Calculated properties

compound	space group	functional	volume [Å³/atom]
AgCuSn2	P3m1	DFT (PBEsol)	20.3